Computed values

r2SCAN gives TiSb (P2<sub>1</sub>3) a density of states at the Fermi level of 0.53 per eV per atom. r2SCAN predicts that VRhAl<sub>5</sub> (P4/mmm) has a principal component of the electric field gradient at the vanadium site of 0.25 ×10²¹ V/m², an asymmetry parameter of the electric field gradient at V of 0.00, a magnitude of the V quadrupole coupling constant of 0.314 MHz, a position of the highest-frequency peak in the vanadium NQR spectrum of 0.067 MHz, a principal component of the electric field gradient at the rhodium site of 1.45 ×10²¹ V/m² and an asymmetry parameter of the electric field gradient at Rh of 0.00. r²SCAN shifted to the HSE06 gap predicts that TlCu(SeO<sub>4</sub>)<sub>2</sub> (R-3) has a calculated energy difference ΔE (absorption onset minus band gap) of 0.00 eV, a lowest photon energy with direct absorption coefficient α<sub>dir</sub> ≥ 10 μm⁻¹ of 1.74 eV, a direct optical absorption coefficient α at λ = 589 nm of 3.5 per μm and an ideal solar cell efficiency η (thickness L = 0.5 μm, direct absorption) of 31.4 %. r2SCAN predicts that Na<sub>2</sub>MnCrSe<sub>4</sub> (P2/m) has a calculated insulating-spin bandgap of 1.79 eV. r2SCAN gives LaMg<sub>8</sub>Pd<sub>4</sub> (I4/mmm) an ε<sub>2</sub>^inter(0.5 eV) of 150, an ε<sub>2</sub>^inter(0.75 eV) of 83, an ε<sub>2</sub>^inter(1 eV) of 44, an ε<sub>2</sub>^inter(1.25 eV) of 26, an ε<sub>2</sub>^inter(1.5 eV) of 19 and an ε<sub>2</sub>^inter(2 eV) of 11. r²SCAN shifted to the HSE06 gap gives K<sub>2</sub>TlCdF<sub>5</sub> (Immm) a refractive index n along [100] at λ = 589 nm of 1.58, a n<sub>b</sub>(589 nm) of 1.58 and an index of refraction for c-polarized light (589 nm) of 1.57. r²SCAN+rVV10 shifted to the HSE06 gap predicts that Tl2AgBr2Cl (Cmc21) has a lowest photon energy with direct absorption coefficient α<sub>dir</sub> ≥ 1 μm⁻¹ of 3.35 eV, a calculated energy difference ΔE (absorption onset minus band gap) of 0.06 eV, a lowest photon energy with direct absorption coefficient α<sub>dir</sub> ≥ 10 μm⁻¹ of 3.68 eV, a direct optical absorption coefficient α at λ = 589 nm of 0.00 per μm and an ideal solar cell efficiency η (thickness L = 0.5 μm, direct absorption) of 2.0 %. HSE06 gives Au<sub>3</sub>InSb<sub>2</sub> (I4/mmm) a calculated energy band gap of 0.00 eV. r2SCAN predicts that IrMg2O6Zn (R3) has a shear modulus G of 55.9 GPa, a modulus of elasticity in tension of 149 GPa, a Poisson's ratio (μ) of 0.33, a ρ of 6.36 g/cm3, a bulk modulus of 146 GPa and a universal elastic anisotropy index of 1.3. r2SCAN gives the 193Ir Mössbauer spectrum of MgWIr<sub>2</sub> (P4/mmm) an isomer shift at Ir nuclei with respect to a metallic Ir absorber of 0.67 mm/s. r²SCAN+U shifted to the HSE06 gap predicts that Cs<sub>2</sub>MoF<sub>7</sub> (C2/c) has a calculated energy difference ΔE (absorption onset minus band gap) of 2.70 eV, a lowest photon energy with direct absorption coefficient α<sub>dir</sub> ≥ 10 μm⁻¹ of 5.67 eV, a direct optical absorption coefficient α at λ = 589 nm of 0.00 per μm and an ideal solar cell efficiency η (thickness L = 0.5 μm, direct absorption) of 0.7 %. r2SCAN gives BaPdGa<sub>3</sub> (I4mm) an ε<sub>2</sub>^inter(0.5 eV) of 33, an ε<sub>2</sub>^inter(0.75 eV) of 24, an ε<sub>2</sub>^inter(1 eV) of 41, an ε<sub>2</sub>^inter(1.25 eV) of 49, an ε<sub>2</sub>^inter(1.5 eV) of 36 and an ε<sub>2</sub>^inter(2 eV) of 13. r2SCAN gives Ag<sub>7</sub>Au<sub>5</sub> (C2/m) a L* value of 94, a CIELAB a* of -4, a colour coordinate b* of 27 and a C*<sub>ab</sub> of 27. r2SCAN gives ZrPtGe (F-43m) a bulk modulus K of 157 GPa. r²SCAN+U predicts that Cu<sub>3</sub>CoF<sub>8</sub> (P1) has an E<sub>form</sub> of -1.92 eV/atom. HSE06 predicts that AlRhIrO6 (P-31c) has a calculated energy band gap of 0.00 eV.